Simulation summary

| Compound | Functional | Shortest distance across [Å] | Interface dipole [eV] |
|---|---|---|---|
| MoP (0001) grown on RuS2 (100) | r2SCAN+rVV10 | 2.25 | -0.315 |